Computed values

Ag8Co (I4/mmm, no. 139)
functional: r²SCAN
remark: not the ground state
elastic stiffness c13: 95.79 GPa
elastic stiffness c33: 128.1 GPa
elastic stiffness c44: 48.02 GPa
largest local spin magnetic moment μ_spin: 2.034 Bohr magnetons
ν (Hill average): 0.361
longitudinal sound velocity v_l (polycrystalline): 3.852 km/s

Cr4Zn2CS (P-3m1, no. 164)
functional: PBEsol
remark: not the ground state
elastic stiffness c13: 133.1 GPa
elastic stiffness c33: 327.1 GPa
elastic stiffness c44: 108.9 GPa
largest local spin magnetic moment μ_spin: 0.645 Bohr magnetons
ν (Hill average): 0.248
longitudinal sound velocity v_l (polycrystalline): 6.701 km/s

1T-palladium diselenide
functional: HSE06+D3(BJ)
elastic stiffness c13: 58.89 GPa
elastic stiffness c33: 91.49 GPa
elastic stiffness c44: 37.08 GPa
ν (Hill average): 0.304
longitudinal sound velocity v_l (polycrystalline): 4.185 km/s
aggregate shear-wave velocity V_S: 2.220 km/s

HfTa2Fe3 (P4/mmm, no. 123)
functional: r²SCAN
elastic stiffness c13: 115.8 GPa
elastic stiffness c33: 313.8 GPa
elastic stiffness c44: 76.39 GPa
largest local spin magnetic moment μ_spin: 1.490 Bohr magnetons
ν (Hill average): 0.299
longitudinal sound velocity v_l (polycrystalline): 4.754 km/s

SrPtBr6 (R-3)
functional: r²SCAN
elastic stiffness c13: 18.11 GPa
elastic stiffness c33: 42.44 GPa
elastic stiffness c44: 12.76 GPa
ν (Hill average): 0.320
longitudinal sound velocity v_l (polycrystalline): 2.695 km/s
aggregate shear-wave velocity V_S: 1.385 km/s

NaRhS2 (R3m, no. 160)
functional: PBEsol
elastic stiffness c13: 43.45 GPa
elastic stiffness c33: 93.54 GPa
elastic stiffness c44: 15.61 GPa
ν (Hill average): 0.328
longitudinal sound velocity v_l (polycrystalline): 4.984 km/s
aggregate shear-wave velocity V_S: 2.521 km/s

RbAg2PS4 (I-42m)
functional: PBEsol
elastic stiffness c13: 34.26 GPa
elastic stiffness c33: 43.46 GPa
elastic stiffness c44: 12.51 GPa
ν (Hill average): 0.359
longitudinal sound velocity v_l (polycrystalline): 3.888 km/s
aggregate shear-wave velocity V_S: 1.822 km/s

CoNi12Au3 (P4/mmm, no. 123), using the CoNi12Cu3 cell parameters
functional: PBEsol
elastic stiffness c13: 293.9 GPa
elastic stiffness c33: 441.4 GPa
elastic stiffness c44: 169.3 GPa
largest local spin magnetic moment μ_spin: 1.729 Bohr magnetons
ν (Hill average): 0.342
longitudinal sound velocity v_l (polycrystalline): 6.176 km/s

GeGaPSe (P3m1, no. 156)
functional: r2SCAN+D3(BJ)
elastic stiffness c13: 12.40 GPa
elastic stiffness c33: 33.33 GPa
elastic stiffness c44: 11.22 GPa
ν (Hill average): 0.229

Sc2AuTl (P4/mmm)
functional: PBEsol
elastic stiffness c13: 79.50 GPa
elastic stiffness c33: 104.8 GPa
elastic stiffness c44: 46.92 GPa
ν (Hill average): 0.343
longitudinal sound velocity v_l (polycrystalline): 3.635 km/s
aggregate shear-wave velocity V_S: 1.777 km/s

Mg4S2SeTe (P-4m2, no. 115)
functional: PBEsol
elastic stiffness c13: 43.47 GPa
elastic stiffness c33: 55.41 GPa
elastic stiffness c44: 20.94 GPa
ν (Hill average): 0.362
longitudinal sound velocity v_l (polycrystalline): 4.825 km/s
aggregate shear-wave velocity V_S: 2.243 km/s

AlB2-type NbB2 (P6/mmm)
functional: PBEsol
elastic stiffness c13: 193.9 GPa
elastic stiffness c33: 469.8 GPa
elastic stiffness c44: 235.3 GPa
ν (Hill average): 0.210
longitudinal sound velocity v_l (polycrystalline): 9.223 km/s
aggregate shear-wave velocity V_S: 5.585 km/s

Ce2NOCl (P3m1, no. 156)
functional: PBEsol
elastic stiffness c13: 37.81 GPa
elastic stiffness c33: 88.83 GPa
elastic stiffness c44: 43.61 GPa
largest local spin magnetic moment μ_spin: 0.787 Bohr magnetons
ν (Hill average): 0.270
longitudinal sound velocity v_l (polycrystalline): 4.556 km/s

Rb3NbO4 (I-42m, no. 121)
functional: r²SCAN
elastic stiffness c13: 27.96 GPa
elastic stiffness c33: 38.19 GPa
elastic stiffness c44: 9.57 GPa
ν (Hill average): 0.385
longitudinal sound velocity v_l (polycrystalline): 3.459 km/s
aggregate shear-wave velocity V_S: 1.494 km/s

MgZnSeTe (R3m, no. 160)
functional: AM05
elastic stiffness c13: 30.53 GPa
elastic stiffness c33: 84.58 GPa
elastic stiffness c44: 13.38 GPa
ν (Hill average): 0.339
longitudinal sound velocity v_l (polycrystalline): 3.926 km/s
aggregate shear-wave velocity V_S: 1.938 km/s

Mg3Hg2STe4 (R3m)
functional: r²SCAN
elastic stiffness c13: 26.74 GPa
elastic stiffness c33: 68.16 GPa
elastic stiffness c44: 11.76 GPa
ν (Hill average): 0.345
longitudinal sound velocity v_l (polycrystalline): 3.369 km/s
aggregate shear-wave velocity V_S: 1.641 km/s